amorphous Ta2O5 with 4.7 OH per nm², reaction O-H* + SiMe2(NMe2)2 → O-SiMe2(NMe2)* + HNMe2 (SiMe2(NMe2)2 = bis(dimethylamino)dimethylsilane), 1.27 nm² cell, gas at 10 Pa by transition-state theory on optB88-vdW//r2SCAN+rVV10 (remark: r2SCAN+rVV10 missed its lab check on sticking probabilities; a lower path may exist; one patch of a glass that a learned potential made; the saddle may be that of another motion; the slab has a lower form; with estimated vibrations) -> Arrhenius activation energy of the reaction from the adsorbed state (250 °C) 0.51 eV, log10 of the rate constant of the reaction from the adsorbed state in s⁻¹ (250 °C) 9.6, log10 of the reverse rate constant in s⁻¹ (250 °C) 2.8, log10 of the reaction probability per collision (250 °C) 0.0
a-InGaZnO4 (cooling rate 270 K/ps), O atom (neighbours Ga at 1.84 Å (which has 4 O), Ga at 1.92 Å (4 O), In at 2.24 Å (5 O), In at 2.46 Å (6 O); 3.13 Å from the defect) at an O vacancy (charge +2; the missing O was bonded to 1 In, 1 Ga and 1 Zn; nearest metals Zn at 1.7 Å, In at 2.1 Å, Ga at 2.9 Å, Zn at 3.2 Å and Zn at 3.5 Å) by LAK ΔSCF on r2SCAN geometries (remark: not checked against measurements; a learned potential made the glass; includes a lasting rearrangement of the glass; without the cell's charged background, about 0.2 eV higher per unit of positive charge) -> core-level O 1s binding-energy shift (relative to its element's mean in the defect-free film) 1.06 eV
(10-14) facet of NiCl2, reaction Ni(PEt3)* + PEt3(g) → Ni(PEt3)2* at a top Ni atom (originally bonded to 5 Cl), 1.44 nm² cell by HSE06-D3(BJ)//r2SCAN+rVV10 (remark: not checked against measurements; another spin state is close in energy) -> reaction energy of the ligand's uptake -0.16 eV
AlN (wurtzite), Ca content 16.7% and Zr content 16.7% of cation sites, (0001) film at -2% biaxial strain, one quasi-random Al32Ca8Zr8N48 cell, single domain by LDA (remark: the same calculation in r2SCAN+rVV10 missed its lab check) -> piezoelectric constant d33,f of a clamped film (along its normal) 6.21 pm/V
h-BN (space group P63/mmc), P interstitial by HSE06 (remark: a lower state may be missing; the host's gap may be too narrow; this method missed its lab check) -> transition level above valence band (0/-1) 2.79 eV, transition level below conduction band (0/-1) 2.72 eV, transition level above valence band (-1/-2) 4.91 eV, transition level below conduction band (-1/-2) 0.60 eV
(31-40) 180° domain wall in wurtzite GaN, an IDB* with a kink every 3½ cells, whose step moves those kinks, at -1% biaxial strain across the polar axis by HSE06 on r2SCAN+rVV10 geometries (remark: not checked against measurements) -> wall energy 366.3 mJ/m², barrier for the whole wall to move one step 165.6 mJ/m²
dissociation of adsorbed BCl3 into adsorbed BCl2 and Cl on B-precovered Mo(321) (23.4 B atoms per nm²), 1.11 nm² cell by rev-vdW-DF2 (remark: this method missed its lab check on clean surfaces' barriers; the layer has a lower arrangement that the search missed; the saddle has no imaginary mode on a rigid slab; the surface itself rearranges; counts from the reactant's rearranged layer; the clean surface was searched harder than the layer) -> energy of the transition state less that on the clean surface, both relative to the gas 1.40 eV
otherwise H-covered 4H-SiC(0001), reaction CH3* + H* → CH4(g) (recombinative desorption) at two neighbouring top atoms (Si-CH3 and Si-H), 0.98 nm² cell by r2SCAN+rVV10 -> change in the cell's outward dipole (at the transition state, from the surface before the step) 0.13 e Å, change in the cell's outward dipole (after the step, with any gaseous product gone, from the surface before the step) -0.12 e Å